Simulation summary

* the reaction Al(CH3)3Cl* → Al(CH3)2Cl* + CH3* on Al-terminated D023-ZrAl3(110): RPBE//rev-vdW-DF2 (remark: this method puts whole depositions too far uphill) surface reaction energy ΔE, each adsorbate in its own cell -0.46 eV
* CH3NH2* dissociation to CH3* + NH2* on Ni2Al3(10-11)-Al: RPBE//rev-vdW-DF2 (remark: not checked against measurements) surface reaction energy ΔE, each adsorbate in its own cell -1.55 eV
* reaction Rh(acac)(cod)* + O* → Rh(cod)* + CH3C(O)2CHC(CH3)O* on Rh(100), acac: acetylacetonate, cod: 1,5-cyclooctadiene: r2SCAN+rVV10//rev-vdW-DF2 (remark: this method puts whole depositions too far uphill) surface reaction energy ΔE, each adsorbate in its own cell 0.41 eV
* dissociation of adsorbed SiH3Cl into adsorbed SiH2Cl and H on the I-covered, Si-terminated Mo3Si(110) surface (5.9 I nm⁻²), supercell area of 1.35 nm²: rev-vdW-DF2 (remark: not checked against measurements) surface reaction energy ΔE, each adsorbate in its own cell 0.55 eV
* H elimination from adsorbed CH2OH to adsorbed HCHO on Si-terminated ZrSi2(021) (lattice axes c < a < b): RPBE//rev-vdW-DF2 (remark: not checked against measurements) surface reaction energy ΔE, each adsorbate in its own cell -0.38 eV
* clean (001)-oriented slab of monoclinic ZrO2, etch step *OH + *OH → *O + H2O(g) (H2O forming from OH and a neighbouring OH; once the site has reacted with 2 HBr), 1.07 nm² supercell: HSE06-D3(BJ)//r2SCAN+rVV10 (remark: not checked against measurements; the initial surface may have a lower form; the product is barely a minimum; the surface is metastable, as it has a lower form) reaction energy with the adsorbed products as the final state 0.11 eV
* reaction Al(C2H5)2(Cp)* → Al(C2H5)2* + (Cp)* on Al/Cu-terminated η2-CuAl(001) (axes b < c < a): r2SCAN+rVV10//rev-vdW-DF2 (remark: this method puts whole depositions too far uphill; an adsorbate's ring lies on the surface, and has nearly left its metal) surface reaction energy ΔE, each adsorbate in its own cell -0.37 eV
* bare monoclinic HfO2(-111), reaction SiH3* → SiH2* + H* (further dissociation; following SiH3(NiPr2) → SiH3* + NiPr2*; the grafted Si is bonded to one O of the surface), 1.31 nm² cell: HSE06-D3(BJ)//r2SCAN+rVV10 (remark: not checked against measurements) ΔE_rxn 0.64 eV, reaction energy (to the product, at the best site found) -0.26 eV
* reaction Ru(acac)2(CO)2* → Ru(acac)(CO)2* + acac* on Ru(10-11), acac: acetylacetonate: rev-vdW-DF2 (remark: this method puts whole depositions too far uphill) surface reaction energy ΔE, each adsorbate in its own cell -1.28 eV
* the reaction IrH(PF3)4* → Ir(PF3)4* + H* on Ir(111) precovered with 5.0 O per nm², 1.61 nm² cell: optB88-vdW//rev-vdW-DF2 (remark: this method puts whole depositions too far uphill; a pose with a barely broken bond is lower; an adsorbed state may be short-lived) surface reaction energy ΔE, each adsorbate in its own cell 0.43 eV
* the reaction HfCpCl* → HfCl* + (Cp)* on Hf/N-terminated HfN(100): RPBE//rev-vdW-DF2 (remark: this method puts whole depositions too far uphill) surface reaction energy ΔE, each adsorbate in its own cell 1.43 eV
* surface reaction Ta(CH3O)5(NH2)* → Ta(CH3O)4(NH2)* + CH3O* on the N termination of ε-phase TaN(10-11): rev-vdW-DF2 (remark: this method puts whole depositions too far uphill; a bond is so stretched that an adsorbate may be little more than its pieces) surface reaction energy ΔE, each adsorbate in its own cell -2.09 eV
* Si2H6* → 2 SiH3* on Cp-precovered Mo(110) (2.3 Cp/nm²), supercell area of 1.75 nm²: r2SCAN+rVV10//rev-vdW-DF2 (remark: not checked against measurements; an adsorbed state may be short-lived; it may split as it lands) surface reaction energy ΔE, each adsorbate in its own cell -4.71 eV
* loss of one H atom from adsorbed CH3C(CH2)NCHCHN to the surface, forming CH2C(CH2)NCHCHN* and H*, on Al-terminated NiAl(100): RPBE//rev-vdW-DF2 (remark: not checked against measurements) surface reaction energy ΔE, each adsorbate in its own cell -0.41 eV
* the reaction Co(acac)3* → Co(acac)2* + acac* on Al/Co-terminated CoAl(110), acac: acetylacetonate: RPBE//rev-vdW-DF2 (remark: this method puts whole depositions too far uphill; the program warned about an electronic state) surface reaction energy ΔE, each adsorbate in its own cell -1.20 eV
* CH3NH* → CH3N* + H* on Si-terminated HfSi(210) (b < c < a): rev-vdW-DF2 (remark: not checked against measurements) surface reaction energy ΔE, each adsorbate in its own cell -0.64 eV
* the reaction CH3CH2CHC* → CH3CHCHC* + H* on Pt(111): optB88-vdW//rev-vdW-DF2 (remark: not checked against measurements) surface reaction energy ΔE, each adsorbate in its own cell 0.18 eV
* reaction Al(acac)Cl2* → AlCl2* + acac* on Al/Cu-terminated θ-CuAl2(101), acac: acetylacetonate: r2SCAN+rVV10//rev-vdW-DF2 (remark: this method puts whole depositions too far uphill) surface reaction energy ΔE, each adsorbate in its own cell 0.37 eV
* borophosphosilicate glass with three B and two P to 14 Si (modelled as Si28B6P4O75), reaction P-O + CH3OH → P-OCH3 + H-O of one molecule with one P-O bond, at one 1.57 Å bond picked for a low product, with the attacked P bonded to 4 O, and the leaving O to 1 P and 1 Si at an angle of 151° to the bond: PBE0-D3(BJ) on r2SCAN+rVV10 geometries (remark: the same calculation in r2SCAN+rVV10 missed its lab check on reaction energies; the glass is a bond-switching model) reaction energy relative to the gas-phase molecule and the pristine glass (negative = exothermic) -0.69 eV
* otherwise clean Si0.5Ge0.5(001)-(2×1) strained to the Si lattice constant (−2.0%), reaction SbH* → Sb* + H* (decomposition of an adsorbed fragment; the group's H moves to a surface Si atom that is two bonds from its site) bridging the two atoms of one dimer (Si and Si), 2.36 nm² supercell: RPBE//r2SCAN+rVV10 (remark: not checked against measurements; one random arrangement of the alloy) reaction energy (ΔE_rxn) -0.19 eV, reaction energy for forming the product at the most favorable site found -0.14 eV
* Si(100)-(2×1), with one Cl on each dimer atom, etch step Cl(g) → Cl (on its neighbour Si), with the surface's Si-Si parted (the first reaction of Cl• near the Si-Si dimer bond of (*O)(*Si)(*SiCl)SiCl; O inserted in one of its back bonds), 1.18 nm² cell: HSE06-D3(BJ)//r2SCAN+rVV10 with a CCSD(T) cluster correction (remark: not checked against measurements; without the halogen atom's spin-orbit coupling) energy of reaction, separated reactants to product -1.20 eV
* amorphous-phase Al3O3N, reaction Al-O + NH3 → Al-NH2 + H-O of one molecule with one Al-O bond, on average for 3 bonds taken as representative: r2SCAN+rVV10 (remark: this method missed its lab check on reaction energies; a learned potential made the glass; the search is unsure in glasses with a metal; at some sites the attacked bond doesn't fully break; at some sites it includes a lasting rearrangement of the glass) reaction energy relative to the gas-phase molecule and the pristine glass (negative = exothermic) 2.31 eV
* chlorine loss from adsorbed SiCl3I (SiCl3I* → SiCl2I* + Cl*) on the Si/Ti-terminated C54-TiSi2(131) slab with bulk axes a < b < c: rev-vdW-DF2 (remark: not checked against measurements; an adsorbate has partly split) surface reaction energy ΔE, each adsorbate in its own cell -1.46 eV
* the reaction cyclo[C(CH2CH3)(SiH3)CHCHCHCH]* → cyclo[C(CH2CH3)(SiH2)CHCHCHCH]* + H* on Co/Si-terminated CoSi2(110): optB88-vdW//rev-vdW-DF2 (remark: not checked against measurements) surface reaction energy ΔE, each adsorbate in its own cell -0.72 eV
* SiBCN glass (H atomic fraction 8%, model stoichiometry Si28B24N54C8H10), reaction B-N + CH3OH → B-OCH3 + H-N of one molecule with one B-N bond, one site picked for a low TS, d(B–N) = 1.45 Å, CN(attacked B) = 3 N, CN(leaving N) = 1 H + 2 B, angles to the bond at N = 104°, 118°: r2SCAN+rVV10 (remark: this method missed its lab check on reaction energies; the glass is a bond-switching model; this glass's gap and easiest reactions may be those of defects; the attacked bond doesn't fully break) reaction energy relative to the gas-phase molecule and the pristine glass (negative = exothermic) -2.29 eV
* NH2/NH-terminated a-Si3N4 (4.3 NH2 nm⁻², 4.3 NH nm⁻²), etch step (*N)3Si(NH2) + HF(g) + NH3(g) → (*N)2SiF(NH2) + *NH + NH3(g) (HF breaking the Si-N back bond, with NH3 as the proton's relay), Si site with initial Si-N bond lengths of 1.73, 1.73, 1.79 and 1.79 Å, cleavage of the 1.79 Å bond, 1.16 nm² surface cell: RPBE//r2SCAN+rVV10 (remark: not checked against measurements; one patch of a glass that a learned potential made; one site of one small amorphous model; the product has a lower form; the surface is metastable, as it has a lower form) energy of the separated products relative to the separated reactants for the best site found -1.66 eV
* amorphous-phase TiO2, reaction Ti-O + H2S → Ti-SH + H-O of one molecule with one Ti-O bond, one bond chosen as representative, 1.96 Å long, coordination 6 O at the attacked Ti and 3 Ti at the leaving O, angles to the bond at that O 99° and 102°: r2SCAN+rVV10 (remark: this method missed its lab check on reaction energies; a learned potential made the glass; other bonds change too; the search is unsure in glasses with a metal; the attacked bond doesn't fully break) reaction energy relative to the gas-phase molecule and the pristine glass (negative = exothermic) 2.38 eV
* hydroxylated α-Al2O3(0001), with 15.3 bridging OH per nm², reaction O-H* + O-W(NtBu)2(NMe2)* → (O)2W(NtBu)2* + HNMe2 (later ligand exchange; following O-H* + W(NtBu)2(NMe2)2 → O-W(NtBu)2(NMe2)* + HNMe2; the grafted W is bonded to one O and two OH of the surface), 1.37 nm² cell: HSE06-D3(BJ)//r2SCAN+rVV10 (remark: not checked against measurements; other bonds change too) ΔE_rxn (to separated products) 1.49 eV, desorption energy of the gas-phase product 1.48 eV
* loss of one F atom from adsorbed Al(CH3)3F to the Al/Ru-terminated RuAl(110) surface, leaving Al(CH3)3* and F*: RPBE//rev-vdW-DF2 (remark: this method puts whole depositions too far uphill; a bond is so stretched that an adsorbate may be little more than its pieces) surface reaction energy ΔE, each adsorbate in its own cell -0.14 eV
* reaction dmap* → CH3N(CH3)CH2C(CH3)O* + H* on Ni-terminated δ-Ni2Si(100) (axes b < a < c) precovered with 15.3 Si per nm², 1.05 nm² cell, dmap: 1-dimethylamino-2-propoxide: r2SCAN+rVV10//rev-vdW-DF2 (remark: not checked against measurements; the surface itself rearranges) surface reaction energy ΔE, each adsorbate in its own cell 0.29 eV
* porous organosilicate glass (SiCOH) with two methyl groups to three Si (modelled as Si27C18O45H54), reaction Si-CH3 + CH3OH → Si-OCH3 + CH4 of one molecule with one Si-CH3 bond, at one 1.84 Å bond picked for a low transition state, with the attacked Si bonded to 3 O and 1 C, and the leaving C to 3 H and 1 Si at angles of 111°, 111° and 112° to the bond: rev-vdW-DF2 on r2SCAN+rVV10 geometries (remark: the same calculation in r2SCAN+rVV10 missed its lab check on reaction energies; the glass is a bond-switching model) ΔE_r (free gas + empty glass → reacted glass + free gaseous byproduct, < 0 if favorable) -1.19 eV
* amorphous InGaZnO4 with 6.9 OH per nm², reaction O-Sn(NMe2)3* + H2O → O-Sn(NMe2)2(OH)* + HNMe2 (co-reactant's ligand exchange; following O-H* + Sn(NMe2)4 → O-Sn(NMe2)3* + HNMe2; the grafted Sn is bonded to two O of the surface), 1.16 nm² cell: rev-vdW-DF2//r2SCAN+rVV10 (remark: not checked against measurements; one patch of a glass that a learned potential made) overall reaction energy at the best site found, separated reactants to separated products -0.40 eV